First-principles data

the aqueous cleavage of the Si-Br bond of Si(SiH3)3-Br (a cluster model of silicon after a halogen's etch) by HF, 4 further explicit waters, etchant at 1 mol/L, associative path / ωB97M-V/C-PCM//B3LYP-D4 (remark: this method missed its lab check; no saddle was found, so a constrained structure stands in for it; in ωB97M-V/SMD it lies below a neighboring minimum, so is no barrier from that side) / ΔG_TS1 referenced to the separate reactants (Si–F bond making and H transfer, T = 25 °C) 36.8 kJ/mol